α-quartz silicon dioxide, point defect Ga<sub>Si</sub>, charge +1, spin 1, about C1 symmetry, nucleus: O with 1 Si at 1.61 Å and 1 Ga at 1.74 Å, 2.86 Å from the atom with the most spin; DD-PBE0 on HSE06 geometries (remark: HSE06, which gave the structure, may spread the hole too far); isotropic ¹⁷O hyperfine coupling a: -3.55 MHz; axial ¹⁷O hyperfine coupling b (A∥ = a + 2b): 2.30 MHz; quadrupole coupling eQVzz/h of ¹⁷O: -6.01 MHz; net spin on the atom (in its Voronoi cell): 0.045 electrons